Calculated properties

monoclinic HfO2 in No. 14, complex of the Cu interstitial and Ca replacing Hf, charge +2, spin 1/2, about C1 symmetry, nucleus: Hf with 7 O at 2.04 to 2.23 Å, 2.1 Å from the atom with the most spin
functional: PBEsol on HSE06 geometries
remark: the isotropic part lacks core polarization
isotropic ¹⁷⁷Hf hyperfine coupling a: -11.5 MHz
axial ¹⁷⁷Hf hyperfine coupling b (A∥ = a + 2b): -0.38 MHz

ordered Hf0.5Zr0.5O2 in No. 7, complex of W replacing Hf and Ga replacing Hf, polar orthorhombic phase, Hf and Zr in alternate (001) planes, charge -2, spin 3/2, about C1 symmetry, nucleus: Hf with 7 O at 2.04 to 2.26 Å, 3.43 Å from the atom with the most spin
functional: PBEsol on HSE06 geometries
remark: hardly checked against measurements for such a metal; the isotropic part lacks core polarization
isotropic ¹⁷⁷Hf hyperfine coupling a: 5.53 MHz
axial ¹⁷⁷Hf hyperfine coupling b (A∥ = a + 2b): 0.20 MHz